Computed values

Formula & Symmetry & System & Theory & Result \\
\hline
CoNiSi$_{4}$ & R$\bar{3}$m, no. 166 & - & r2SCAN meta-GGA & formation energy -0.4 eV/atom \\
Sr$_{2}$PdTl$_{3}$ & Cm, no. 8 & (0 0 1) slab & r2SCAN meta-GGA & surface energy 0.6 J/m2 \\